Calculated properties

| formula | symmetry | case | theory | remark | result |
|---|---|---|---|---|---|
| zirconium platinum tin silicide Zr2Pt2SnSi | R3m, #160 | - | HSEsol | - | calculated E_gap 1.42 eV |
| Ta2Ru3IrAl2 intermetallic | P4mm, #99 | - | GGA-PBEsol | without LO-TO splitting | highest optical phonon frequency at Γ 358 cm^-1 |
| calcium mercury fluoride Ca2HgF6 | Immm, #71 | - | LDA | - | shear modulus (VRH average) 39.22 GPa; isotropic Young's modulus in the Voigt–Reuss–Hill (VRH) scheme 105.4 GPa; ν (Hill average) 0.343; longitudinal wave speed cL in a polycrystal 5.414 km/s; S-wave velocity of the polycrystalline material 2.645 km/s |
| Sn2SiC | P3m1, #156 | uniaxially strained by +2% along [0001] | HSE06 | without LO-TO splitting | highest optical phonon frequency at Γ 540 cm^-1 |
| CV2 | P-3m1, #164 | uniaxially strained by +1.2% along [11-20] | PET-MAD-S 1.6 (machine-learned potential) | - | strain-induced change in total energy 1.741 meV/atom; σ (uniaxial, tension positive) 4.474 GPa |
| hafnium titanium carbide HfTi2C3 | P-3m1, #164 | external pressure of 15 GPa | HSE06 | - | average volume per atom 12.1 Å³/atom |
| silver gold oxide AgAuO2 | Cmcm, #63 | - | SevenNet-0 (machine-learned potential) | - | frequency of the lowest Γ-point optical mode (negative values denote imaginary frequencies) 19.63 cm^-1 |
| Fr2WOCl5 | I4mm, #107 | under biaxial strain of +3% in the (001) plane | GGA-PBEsol | - | strain-induced change in total energy 2.620 meV/atom; average in-plane stress (tensile positive) 0.382 GPa |
| LuZrGe | P4/nmm | - | PET-OMAD-S (machine-learned potential) | - | formation energy per atom -0.74 eV atom⁻¹ |
| BiGaO3 | Cm | at 3 GPa | HISS | - | calculated direct band gap 4.541 eV |
| ZnC4H4Se3S | P1, #1 | - | GGA-PBEsol | - | static relative permittivity 5.3 |
| Ag2CdSiSSe3 | Cm | +2% biaxial strain in the (001) plane | HSE06 | - | calculated direct band gap 1.487 eV; strain-induced change in total energy 3.450 meV/atom; average in-plane stress (tensile positive) 1.087 GPa |